DFT results

MnCo6Ni5 in P3m1 was studied in GGA-PBE, where its enthalpy of formation equals 0.01 eV per atom.
AuCu2Sn in Pmmn (+2.25% shear strain between [001] and [010]) was studied in GGA-PBEsol, where its calculated energy band gap equals 0.00 eV.